Simulation summary

## Sc₄CSe₃ [Cmmm, #65], neutral interstitial Se, 32-atom simulation cell, with respect to the elemental phases
DFT (PBEsol) results
defect formation energy: 1.95 eV

## CrAs2 [Pnn2], neutral Cr-on-As antisite, 36-atom cell, As-rich
r2SCAN meta-GGA results
remark: doubtful: it includes the strain energy of another functional's geometry
defect formation energy: 4.06 eV

## HfZr12Al3 [P4/mmm], neutral Al vacancy (site 2 of 2), 32-atom cell, from the pure elements
DFT (PBEsol) results
defect formation energy: 3.45 eV

## Cr₅B₂Ge [I4/mcm, #140], neutral vacant B site, 32-atom simulation cell, with respect to the elemental phases
PET-OMAD-S (machine-learned potential) results
defect formation energy: 2.20 eV

## Zr2Sn2S3Se5 [P3m1], neutral Sn-on-Se antisite (site 5 of 5), 36-atom cell, from the pure elements
r2SCAN meta-GGA results
remark: doubtful: it includes the strain energy of another functional's geometry
defect formation energy: 3.79 eV

## Zr3Ni2Si4 [C2/m], neutral Si vacancy (3-fold site), 27-atom cell, from the pure elements
DFT (PBEsol) results
defect formation energy: 2.54 eV

## ordered Cd₀.₅Zn₀.₅O [I4̄2d, #122], neutral interstitial O, 32-atom simulation cell, with respect to the elemental phases
DFT (PBEsol) results
defect formation energy: 1.51 eV

## WMoS3Se, neutral S-on-W antisite in a sheet, 36-atom cell, from the pure elements
r²SCAN+SOC results
remark: doubtful: it includes the strain energy of another functional's geometry
defect formation energy: 6.14 eV

## Mo₂Ta₃ [I4/mmm, #139], neutral vacant Mo site, 25-atom supercell, Mo-rich conditions
HSE06 hybrid DFT results
remark: doubtful: it includes the strain energy of another functional's geometry
defect formation energy: 3.36 eV

## AgCu2Cl4 [P-42m], neutral Ag vacancy, 28-atom cell, from the pure elements
r2SCAN meta-GGA results
defect formation energy: 0.76 eV

## Ga₃In₄Sb₇ [I4̄m2, #119], neutral interstitial Ga, 28-atom simulation cell, with respect to the elemental phases
r²SCAN+D3(BJ)-ATM results
defect formation energy: 1.96 eV

## PtSnTi₂S₈ [P3m1, #156], neutral vacant Ti site (site 1 of 2), 36-atom simulation cell, with respect to the elemental phases
rev-vdW-DF2 results
remark: doubtful
defect formation energy: 7.43 eV

## ordered Hf₀.₅Zr₀.₅Ga [C2, #5], neutral O at an interstitial site, 32-atom simulation cell, with respect to the elemental phases
HSE06 hybrid DFT results
remark: doubtful: it includes the strain energy of another functional's geometry
defect formation energy: -3.77 eV

## TiMoCo6 [P4/mmm], neutral Ti vacancy, 32-atom cell, from the pure elements
r2SCAN meta-GGA results
remark: doubtful
defect formation energy: 2.30 eV

## TiZrSr₂O₆ [C2/m, #12], neutral vacant Sr site, 30-atom simulation cell, with respect to the elemental phases
r2SCAN meta-GGA results
defect formation energy: 9.59 eV

## In4GaAs3Sb2 [Cm], neutral In vacancy (site 1 of 4), 30-atom cell, from the pure elements
PET-OMat-S (machine-learned potential) results
defect formation energy: 2.28 eV

## Hf₅S₆Se₂Te₂ [Cm, #8], neutral vacant Te site (site 1 of 2), 30-atom simulation cell, with respect to the elemental phases
PET-OMat-S+D3(BJ) (machine-learned potential) results
defect formation energy: 2.48 eV

## Sr2AlGeAs [P-1], neutral Ge-on-Al antisite, 30-atom cell, from the pure elements
r2SCAN meta-GGA results
defect formation energy: 0.62 eV

## Zr5TaC2N4 [P-6m2], neutral Ta vacancy, 48-atom cell, from the pure elements
PET-OMAD-S (machine-learned potential) results
defect formation energy: 4.34 eV

## InZn₃Ag₄Sr₂ [P4̄m2, #115], neutral antisite Zn on the Ag sublattice (site 2 of 3), 30-atom simulation cell, with respect to the elemental phases
rev-vdW-DF2 results
remark: doubtful: it includes the strain energy of another functional's geometry
defect formation energy: -0.01 eV

## SnSrK₂Br₆ [R3, #146], neutral vacant Br site (site 1 of 2), 30-atom simulation cell, with respect to the elemental phases
HSE06 hybrid DFT results
defect formation energy: 3.27 eV

## CuRh₃ [C2/m, #12], neutral vacant Rh site (site 2 of 3), 32-atom supercell, Cu-rich conditions
DFT (PBEsol) results
defect formation energy: 1.72 eV

## SnHf₂Se₅Te [Cm, #8], neutral antisite Sn on the Hf sublattice (next to 5 Se and 1 Te), 27-atom simulation cell, with respect to the elemental phases
HSE06+D3(BJ) results
remark: doubtful: it includes the strain energy of another functional's geometry
defect formation energy: 3.34 eV

## BiYLaTe [R3m, #160], neutral antisite Bi on the Y sublattice, 52-atom simulation cell, with respect to the elemental phases
HSE06 hybrid DFT results
remark: doubtful: it includes the strain energy of another functional's geometry
defect formation energy: 2.97 eV

## Mg3ZnGa4 [P-1], neutral Zn vacancy, 32-atom cell, from the pure elements
r²SCAN+D4 results
defect formation energy: 0.34 eV

## Fe₂Mn₄GeSi [P4̄m2, #115], neutral antisite Si on the Mn sublattice (site 3 of 3), 32-atom simulation cell, with respect to the elemental phases
optPBE-vdW results
remark: doubtful: it includes the strain energy of another functional's geometry
defect formation energy: 2.48 eV

## NiCrP [P6̄2m, #189], neutral vacant P site (9-fold site), 27-atom simulation cell, with respect to the elemental phases
DFT (PBEsol) results
remark: doubtful
defect formation energy: 3.05 eV

## ZnCd₅Mg₂S₈ [Cm, #8], neutral vacant S site (site 6 of 8), 32-atom simulation cell, with respect to the elemental phases
r²SCAN+SOC results
remark: doubtful: it includes the strain energy of another functional's geometry
defect formation energy: 3.61 eV

## NbHfTe₄ [P3̄m1, #164], neutral antisite Hf on the Nb sublattice, 24-atom simulation cell, with respect to the elemental phases
HSE06+D3(BJ) results
remark: doubtful: it includes the strain energy of another functional's geometry
defect formation energy: -1.59 eV

## Al₃RhCa₂ [R3̄m, #166], neutral antisite Ca on the Al sublattice, 24-atom simulation cell, with respect to the elemental phases
r2SCAN meta-GGA results
defect formation energy: 2.14 eV

## CdGeTeO₆ [P312, #149], neutral vacant O site, 27-atom simulation cell, with respect to the elemental phases
BEEF-vdW results
remark: doubtful: it includes the strain energy of another functional's geometry
defect formation energy: 2.50 eV

## TaCuRb₂S₄ [Fddd, #70], neutral antisite Ta on the Cu sublattice, 32-atom simulation cell, with respect to the elemental phases
HSE06 hybrid DFT results
remark: doubtful: it includes the strain energy of another functional's geometry
defect formation energy: 0.82 eV